Computed values

Task: estimate the the study of doping limits (r2SCAN+rVV10, against HSE06's band edges) result for tetragonal Ga₄GeSb₂Te (I4̄2m, #121).
Answer: n-type doping limit below the conduction-band bottom 0.574 eV and p-type doping limit above the valence-band top -0.05 eV

Q: What does the study of doping limits (r2SCAN, against HSE06's band edges) give for rhombohedral ordered Mg₀.₈Hg₀.₂S (R3m, #160)?
A: The n-type doping limit below the conduction-band bottom is 0.154 eV.

Task: estimate the the study of doping limits (r2SCAN, against HSE06's band edges) result for Cu2HgSiTe2S2 (C2).
Answer: n-type doping limit below the conduction-band bottom 0.652 eV and p-type doping limit above the valence-band top -0.27 eV

Task: estimate the the study of doping limits (r2SCAN+rVV10, against HSE06's band edges) result for tetragonal ordered Cd₀.₈Zn₀.₂Te (I4̄m2, #119).
Answer: n-type doping limit below the conduction-band bottom -0.12 eV and p-type doping limit above the valence-band top -0.31 eV

Q: What does the study of doping limits (r2SCAN+rVV10, against HSE06's band edges) give for Cd2TeSe (R3m)?
A: The n-type doping limit below the conduction-band bottom is -0.729 eV and the p-type doping limit above the valence-band top is -0.31 eV.

Task: estimate the the study of doping limits (r2SCAN+rVV10, against HSE06's band edges) result for Mg2GeSe4 (I-4).
Answer: n-type doping limit below the conduction-band bottom 0.33 eV and p-type doping limit above the valence-band top 0.68 eV

Task: estimate the the study of doping limits (r2SCAN, against HSE06's band edges) result for CaMgO2 (Pnma).
Answer: n-type doping limit below the conduction-band bottom -0.01 eV and p-type doping limit above the valence-band top 0.29 eV

Task: estimate the the study of doping limits (r2SCAN+rVV10, against HSE06's band edges) result for tetragonal CuInGeTe₄ (I4̄, #82).
Answer: n-type doping limit below the conduction-band bottom 0.44 eV, p-type doping limit above the valence-band top 0.23 eV and lower doping limit 0.23 eV

Task: estimate the the study of doping limits (r2SCAN+rVV10, against HSE06's band edges) result for Mg4CdSe5 (P3m1).
Answer: n-type doping limit below the conduction-band bottom -0.11 eV

Q: What does the study of doping limits (r2SCAN, against HSE06's band edges) give for cation-ordered wurtzite Zn₃WN₄?
A: The n-type doping limit below the conduction-band bottom is 0.49 eV and the p-type doping limit above the valence-band top is 0.93 eV.

Task: estimate the the study of doping limits (r2SCAN, against HSE06's band edges) result for monoclinic Cu₂HgGeS₄ (Pc, #7).
Answer: n-type doping limit below the conduction-band bottom 0.48 eV, p-type doping limit above the valence-band top 0.20 eV and higher doping limit 0.48 eV

Q: What does the study of doping limits (r2SCAN+rVV10, against HSE06's band edges) give for MgBeSe2 (I-42d)?
A: The n-type doping limit below the conduction-band bottom is 0.39 eV and the p-type doping limit above the valence-band top is -0.12 eV.